Computed values

## Sr2Pb2Al2O7 (P-3m1)
HSE06 results
calculated energy band gap: 3.75 eV